According to r2SCAN meta-GGA, Y2Zn16Al [R3m, no. 160] has an average energy of a set of vacancies of 0.65 eV.